DFT results

Calculations on an In atom (bonded to 6 O; 3.60 Å from the defect) at interstitial H (charge +1; as a hydroxyl; nearest metals In at 2.5 Å, In at 2.7 Å, In at 2.7 Å, Zn at 2.7 Å and Ga at 2.7 Å) in amorphous InGaZnO4 (cooled at 3 K/ps) with r²SCAN (remark: such values missed their lab check, which had only other elements; a learned potential made the glass) yield a ¹¹⁵In nuclear quadrupole coupling constant (C_Q) of 181 MHz and an asymmetry parameter η of the electric field gradient tensor of 0.68.